First-principles data

Within r2SCAN, a ScGe/4H-SiC(000-1) Schottky contact is found to have an interface energy per unit area of 1.72 J m⁻².
Within r2SCAN with HSE06 band edges, a Sc5Sn3/diamond(110) Schottky contact (remark: this method failed its lab check) is found to have an electron Schottky barrier of 4.03 eV and a hole Schottky barrier of 1.27 eV.
W5Si3(110) with a hexagonal La(0001) overlayer was studied in r2SCAN+rVV10, where its interfacial work of separation equals 2.90 J m⁻², its shortest nearest-neighbour distance across the interface equals 2.95 angstrom and its contact potential equals -1.29 eV.
TlI(010) with a LaOF(100) overlayer was studied in r2SCAN+rVV10, where its interfacial work of separation equals 0.49 J m⁻², its shortest nearest-neighbour distance across the interface equals 2.53 angstrom and its interfacial dipole equals -1.41 eV.
Zr(0001) on O-ended PtCoO2(01−11) (delafossite structure) was studied in r2SCAN+rVV10 (remark: this method failed its lab check), where its interfacial work of separation equals 4.87 J m⁻², its work of adhesion (limited to the metal's work of cohesion) equals 3.90 J m⁻² and its contact angle equals 0 degrees.
cubic LaAlO3(110) with a Nb3Si(110) overlayer was studied in r2SCAN+rVV10, where its shortest nearest-neighbour distance across the interface equals 2.07 angstrom and its interfacial dipole equals 0.93 eV.
BaPd(010) on a CaMg2Bi2(10-11) substrate was studied in r2SCAN+rVV10 with HSE06 band edges (remark: this method failed a lab check: a barrier's change between two metals on one substrate), where its electron Schottky barrier equals 0.49 eV.
a CuTe/CdTe(001) Schottky contact was studied in r2SCAN, where its interface energy per unit area equals 0.72 J m⁻².
Mg2V2O7(001) with a ZrRh3(111) overlayer was studied in r2SCAN+rVV10 (remark: this method failed a lab check: work of separation), where its interfacial work of separation equals 1.47 J m⁻².
Cu(111) on Ta-ended Ta2B(001) (CuAl2 structure) was studied in r2SCAN+rVV10, where its interfacial work of separation equals 4.16 J m⁻², its work of adhesion (limited to the metal's work of cohesion) equals 3.71 J m⁻², its contact angle equals 0 degrees and its metal–substrate distance equals 2.25 angstrom.
Within r2SCAN+rVV10, bilayer Ca(OH)2 is found to have a work of adhesion of 0.45 J m⁻², a tangential stiffness of 30.6 GPa/nm and an interlayer gap measured between outermost atom centers of 0.557 angstrom.
Pt3Cu on amorphous Al2O3 was studied in r2SCAN with HSE06 band edges (remark: a learned potential made the glass; doubtful), where its hole Schottky barrier equals 3.137 eV.
Cmcm YBO3(100) on I-42m Ag2ZnSnS4(103) was studied in r2SCAN+rVV10 with HSE06 band edges, where its valence band discontinuity ΔEv (positive if higher in the film) equals -2.34 eV and its conduction band discontinuity ΔEc (positive if higher in the film) equals 3.45 eV.
Within r2SCAN+rVV10, AlTi4N3(0001) with a PdGe(101) overlayer is found to have an interfacial work of separation of 4.06 J m⁻², a shortest nearest-neighbour distance across the interface of 2.47 angstrom and a contact potential of -0.07 eV.
Within r2SCAN+rVV10, Ge2Sb2Te5(0001) with a Mg(0001) overlayer is found to have a shortest nearest-neighbour distance across the interface of 2.87 angstrom and an interfacial dipole of -0.35 eV.
Within r2SCAN+rVV10, YGa2(0001) with a SrAg5(10-10) overlayer is found to have an interfacial work of separation of 2.18 J m⁻², a shortest nearest-neighbour distance across the interface of 2.76 angstrom and a contact potential of 0.58 eV.
Within r2SCAN with HSE06 band edges, a NbGe2/ZnO(0001) Schottky contact (remark: this method failed its lab check) is found to have an electron Schottky barrier of -0.80 eV and a hole Schottky barrier of 3.30 eV.
Within r2SCAN, largely disordered ScSr on top of a-Al2O3, with 7 O/nm² at the interface (remark: a learned potential made the glass) is found to have a separated-electrode WF of 2.872 eV.
monolayer BiOBr on a Pb(110) electrode was studied in r2SCAN+rVV10, where its unrelaxed interfacial cleavage energy equals 0.283 J m⁻², its interlayer spacing at the contact equals 3.173 angstrom, its work function Φ of the contact equals 3.771 eV and its ΔE_vac on adding the sheet equals 0.619 eV.
Within r2SCAN+rVV10, a Cd(0001)/V-terminated V3Si(111) stack is found to have an interfacial work of separation of 2.31 J m⁻², a work of adhesion (limited to the metal's work of cohesion) of 0.92 J m⁻², a contact angle of 0 degrees and a metal–substrate distance of 2.01 angstrom.
Within r2SCAN+rVV10 with HSE06 band edges, the ThO2(110)/OsSb2(110) interface is found to have a valence band discontinuity ΔEv (positive if higher in the film) of -2.18 eV and a conduction band discontinuity ΔEc (positive if higher in the film) of 2.97 eV.
Within r2SCAN+rVV10 with HSE06 band edges, monolayer α-In2Se3 (tetrahedral In down) on VTe2 (remark: this method failed a lab check: a barrier's change between two contacts, against spectra) is found to have an electron Schottky barrier of 0.865 eV and a hole Schottky barrier of 0.673 eV.
a Ni2Si/Si(110) Schottky contact, with Ti segregated at the interface was studied in r2SCAN, where its interface energy per unit area equals 0.71 J m⁻².
Within r2SCAN+rVV10, LaYO3(001) with a NdSe(100) overlayer (remark: this method failed a lab check: work of separation) is found to have an interfacial work of separation of 1.08 J m⁻².
Within r2SCAN, crystalline Pt3W on amorphous Al2O3 with 2 O/nm² between them (remark: a learned potential made the glass; this method failed its lab check) is found to have an EWF of 5.839 eV.
Within r2SCAN+rVV10, SrBi2O4(100) with a Bi2Sn2O7(110) overlayer is found to have an interfacial work of separation of 0.49 J m⁻², a shortest nearest-neighbour distance across the interface of 2.11 angstrom and an interfacial dipole of 1.20 eV.
Within r2SCAN+rVV10, CaGe2O5(10-1) with a Sb2Te(0001) overlayer is found to have a shortest nearest-neighbour distance across the interface of 2.35 angstrom and an interfacial dipole of 1.50 eV.
largely disordered LaPt on amorphous Al2O3 with 2 O/nm² between them was studied in r2SCAN (remark: a learned potential made the glass), where its separated-electrode WF equals 2.709 eV and its work of separation with slabs frozen at the interface geometry equals 2.951 J m⁻².
amorphous SiO2/largely crystalline HfO2 with an oxide layer of 75% Ti and 25% Y was studied in r2SCAN (remark: a learned potential made the glass), where its ΔVt equals -0.105 V, its change in thickness on adding the layer equals 2.466 angstrom and its formation energy per cation from the crystalline oxide equals 0.044 eV.
Within r2SCAN, Sc3Si5 on InAlAs2(110) is found to have an interface energy per unit area of -0.38 J m⁻².
a-PrTaO4 on GaN was studied in r2SCAN with hybrid band edges (remark: a learned potential made the glass; this method failed a lab check: barrier for electrons; 4f levels left out), where its electron injection barrier equals 1.692 eV.
Within r2SCAN+rVV10, TaB2(0001) with a Ta2C(0001) overlayer is found to have an interfacial work of separation of 6.78 J m⁻², a shortest nearest-neighbour distance across the interface of 3.00 angstrom and a contact potential of 0.15 eV.